Computed values

With r2SCAN, we obtain for Mn4BeAlB4 (space group Immm) a largest atomic magnetic moment of 2.47 μB, a saturation magnetic polarisation Js of 0.00 T, a magnitude of the spin polarisation P at the Fermi energy of 0.00 % and an E(lowest non-FM order) − E(FM) of -74.5 meV per magnetic atom.